{"formula": "β-Si3N4(0001) with surface Si-H and NH densities of 6.0 and 6.0 nm⁻²", "case": "etch step (*N)2(*NH)SiH + HCl(g) → (*N)(*NH)SiHCl + *NH (HCl breaking the Si-N back bond (to *N)), simulation box with 1.50 nm² in-plane area", "xc": "RPBE//r2SCAN+rVV10", "remark": "not checked against measurements", "adsorption energy before reaction (negative if bound) [eV]": -0.05, "reaction energy (from the separated reactants to the product) [eV]": 1.26, "reaction energy (from the separated reactants to the product, at the best site found) [eV]": 0.35}
{"formula": "(001)-oriented silicon with a chemisorbed hydrogen adlayer (2×1 reconstruction)", "case": "reaction CH3(g) + H* → CH4(g) (abstraction by a radical) at a surface Ge atom next to Si, simulation box cross-sectional area: 2.36 nm2", "xc": "RPBE//r2SCAN+rVV10", "remark": "not checked against measurements", "adsorption energy before reaction (negative if bound) [eV]": 0.13, "reaction energy (from the separated reactants to the separated products) [eV]": -1.62, "reaction energy (from the separated reactants to the adsorbed products, before desorption) [eV]": -1.50, "desorption energy of the gaseous product [eV]": -0.12}
{"formula": "α-AlF3 (01-12) surface with one additional AlF3 unit on it", "case": "ligand transfer F* + AlCl(CH3)2 → CH3* + AlFCl(CH3), which hands CH3 to the added Al atom (originally bonded to 5 F; already with 1 CH3 in place of as many F), periodic surface cell, 1.92 nm² in area", "xc": "rev-vdW-DF2//r2SCAN+rVV10", "remark": "not checked against measurements", "adsorption energy before reaction (negative if bound) [eV]": -1.93, "reaction energy (from the separated reactants to the separated products) [eV]": 0.28, "reaction energy (from the separated reactants to the adsorbed products, before desorption) [eV]": -2.34, "desorption energy of the gaseous product [eV]": 2.62}
{"formula": "diamond (111) (H-terminated apart from the reacting site)", "case": "reaction H(g) + SiH3* → SiH2* + H2(g) (abstraction by a radical) at a surface C atom, neighbouring C capped by H, 0.88 nm² simulation cell", "xc": "HSE06-D3(BJ)//r2SCAN+rVV10", "remark": "not checked against measurements", "adsorption energy before reaction (negative if bound) [eV]": 0.01, "reaction energy (from the separated reactants to the separated products) [eV]": -0.70, "reaction energy (from the separated reactants to the adsorbed products, before desorption) [eV]": -0.76, "desorption energy of the gaseous product [eV]": 0.06}
{"formula": "amorphous HfOF2", "case": "ligand transfer F* + Sn(acac)2 → acac* + SnF(acac), which hands acac to a top Hf atom (originally bonded to 6 F), periodic surface cell, 1.39 nm² in area", "xc": "ωB97M-V//r2SCAN+rVV10", "remark": "not checked against measurements; one site of one small amorphous model", "adsorption energy before reaction (negative if bound) [eV]": -1.42, "reaction energy (from the separated reactants to the separated products) [eV]": -0.89, "reaction energy (from the separated reactants to the adsorbed products, before desorption) [eV]": -1.86, "desorption energy of the gaseous product [eV]": 0.97}
{"formula": "GaN(000-1) with adsorbed H", "case": "reaction AlCl3(g) + H* → AlCl2* + HCl(g) (exchange with a surface group; the molecule's Cl atom bonds to the surface group's H atom, and the rest of the molecule stays on the surface) at a surface N atom, fractional H surface coverage 0.75, slab supercell with 1.05 nm² surface area per side", "xc": "r2SCAN+rVV10", "remark": "not checked against measurements", "adsorption energy before reaction (negative if bound) [eV]": -3.53, "reaction energy (from the separated reactants to the separated products) [eV]": -0.49}
{"formula": "clean (110) facet of rutile-structured TiO2", "case": "etch step *TiCl + HCl(g) → *TiCl-Cl + H (on 1 O) (HCl splitting its H-Cl bond; once the site has reacted with 1 HCl), periodic surface cell, 1.15 nm² in area", "xc": "RPBE//r2SCAN+rVV10", "remark": "not checked against measurements; sensitive to the slab's thickness", "adsorption energy before reaction (negative if bound) [eV]": 0.07}
{"formula": "(110) ZnF2", "case": "ligand transfer F* + Sn(acac)2 → acac* + SnF(acac), which hands acac to a top Zn atom (originally bonded to 5 F), periodic surface cell, 1.65 nm² in area", "xc": "HSE06-D3(BJ)//r2SCAN+rVV10", "remark": "not checked against measurements", "adsorption energy before reaction (negative if bound) [eV]": -2.09, "reaction energy (from the separated reactants to the separated products) [eV]": -0.69}
{"formula": "Ge(100)-(2×1), with one H on each dimer atom", "case": "etch step (*Ge)2(*GeH)Ge• + CHF3(g) → (*Ge)2(*GeH)GeF + CHF2(g) (the dangling bond taking F from CHF3), 1.28 nm² cell", "xc": "rev-vdW-DF2//r2SCAN+rVV10", "remark": "not checked against measurements", "adsorption energy before reaction (negative if bound) [eV]": -0.18, "reaction energy (from the separated reactants to the separated products) [eV]": 0.69, "reaction energy (from the separated reactants to the adsorbed products, before desorption) [eV]": 0.52, "desorption energy of the gaseous product [eV]": 0.17}
{"formula": "Si(100)-(2×1), with one H on each dimer atom", "case": "etch step Br2(g) → Br (on a further Si) + Br (on a further Si), with the surface's Si-Si parted, and Si-H formed (the first reaction of Br2 near the Si-Si back bond of (*Si)SiBr3; once the site has reacted with 2 HBr), 1.18 nm² cell", "xc": "RPBE//r2SCAN+rVV10", "remark": "not checked against measurements", "adsorption energy before reaction (negative if bound) [eV]": 0.14, "reaction energy (from the separated reactants to the product) [eV]": 0.38}
{"formula": "α-quartz SiO2(10-10) surface with 7.6 vicinal Si-OH groups per nm²", "case": "etch step (*O)Si(OH)3 + H2O(g) → *OH + Si(OH)4(g) (H2O breaking the last Si-O back bond, with a neighbouring group of the surface as the proton's relay; once the site has reacted with 2 H2O), simulation box with 1.31 nm² in-plane area", "xc": "HSE06-D3(BJ)//r2SCAN+rVV10 with a ωB97M-V cluster correction", "remark": "not checked against measurements", "adsorption energy before reaction (negative if bound) [eV]": -0.76, "reaction energy (from the separated reactants to the separated products) [eV]": 0.88, "reaction energy (from the separated reactants to the adsorbed products, before desorption) [eV]": -0.25, "desorption energy of the gaseous product [eV]": 1.13}
{"formula": "InF3(01-12)", "case": "ligand transfer F* + BBr3 → Br* + BFBr2, which hands Br to a top In atom (originally bonded to 6 F), 1.17 nm² cell", "xc": "RPBE//r2SCAN+rVV10", "remark": "not checked against measurements", "adsorption energy before reaction (negative if bound) [eV]": -0.71, "reaction energy (from the separated reactants to the separated products) [eV]": -0.99, "reaction energy (from the separated reactants to the adsorbed products, before desorption) [eV]": -0.46}
{"formula": "bare rutile GeO2(110)", "case": "etch step Cl2(g) → Cl (on 1 Ge) + Cl (on 1 O) (Cl2 breaking its Cl-Cl bond), 1.07 nm² cell", "xc": "HSE06-D3(BJ)//r2SCAN+rVV10", "remark": "not checked against measurements; sensitive to the slab's thickness", "adsorption energy before reaction (negative if bound) [eV]": -0.53, "reaction energy (from the separated reactants to the product) [eV]": -0.67}
{"formula": "(100) LiF", "case": "ligand transfer F* + SiHCl3 → Cl* + SiHFCl2, which hands Cl to a top Li atom (originally bonded to 5 F), periodic surface cell, 1.18 nm² in area", "xc": "HSE06-D3(BJ)//r2SCAN+rVV10", "remark": "not checked against measurements", "adsorption energy before reaction (negative if bound) [eV]": -0.60, "reaction energy (from the separated reactants to the separated products) [eV]": -0.32, "reaction energy (from the separated reactants to the adsorbed products, before desorption) [eV]": -0.90, "desorption energy of the gaseous product [eV]": 0.58}
{"formula": "amorphous Al2O3 surface with an F coverage of 7.2 nm⁻²", "case": "ligand transfer F* + AlCl2(CH3) → Cl* + AlFCl(CH3), which hands Cl to a top Al atom (originally bonded to 2 O and 2 F), periodic surface cell, 1.11 nm² in area", "xc": "r2SCAN+rVV10", "remark": "not checked against measurements; one patch of a glass that a learned potential made; the surface is metastable, as it has a lower form", "adsorption energy before reaction (negative if bound) [eV]": -1.95, "reaction energy (from the separated reactants to the separated products) [eV]": -0.01, "reaction energy (from the separated reactants to the adsorbed products, before desorption) [eV]": -1.49, "desorption energy of the gaseous product [eV]": 1.48}
{"formula": "GaAs(111)B-2×2 free of foreign adsorbates", "case": "reaction H2S(g) → SH* + H* (dissociative adsorption) at two atoms of one trimer (bare As and bare As), slab model with a 1.66 nm² lateral cell", "xc": "RPBE//r2SCAN+rVV10", "remark": "not checked against measurements", "adsorption energy before reaction (negative if bound) [eV]": 0.03}